First-principles data

With r²SCAN, we obtain for tetragonal Rh2CoGe (I4/mmm, tetragonal) a largest local moment of 2.04 Bohr magnetons, a saturation magnetic polarisation Js of 0.63 T, an unsigned degree of spin polarisation at EF of 12 % and a FM stabilisation energy against the most favourable competing order of 92 meV per magnetic atom.
Calculations on hexagonal Hf2N2Te (P6_3/mmc, hexagonal) with r²SCAN yield a ΔHf of -1.6 eV per atom.
Calculations on LiFe4CrO8 (C2/m) with r2SCAN+U yield a ΔHf of -1.9 eV per atom.
With HSE06, we obtain for CsK2AgO2 (I4/mmm) a calculated direct band gap of 2.93 eV and a mass density of 4.02 g cm⁻³.
Calculations on monoclinic Au2PS2 (C2/m, monoclinic) with r2SCAN+rVV10 yield a ΔHf of -0.1 eV per atom.
Calculations on hexagonal ScPtCu (P-62m, hexagonal) with r²SCAN yield a ΔHf of -0.8 eV per atom.
Calculations on Ra2SrTeF4 (P4/mmm) with r2SCANh yield a volume of 24 Å³ per atom.
Calculations on monoclinic Rb2KLuBr6 (Pc, monoclinic) with r2SCAN+rVV10 yield a ΔHf of -2.0 eV per atom.
With r2SCAN+rVV10, we obtain for hexagonal K3Mo2Br9 (P6_3/m, hexagonal) a largest local moment of 1.82 Bohr magnetons, a saturation magnetic polarisation Js of 0.00 T and a FM stabilisation energy against the most favourable competing order of -173 meV per magnetic atom.
With r2SCAN+U, we obtain for orthorhombic Na2CoO3 (Fddd, orthorhombic) a ΔHf of -1.4 eV per atom.
Calculations on rhombohedral LaRh3 (R-3m, rhombohedral) with PBE yield a bulk modulus of 146 GPa.
With Slack's formula on r2SCAN+rVV10's elastic constants, we obtain for K2SnAs2S6 (P-3) a Slack-model lattice thermal conductivity κL at 300 K of 2.2 W/m-K.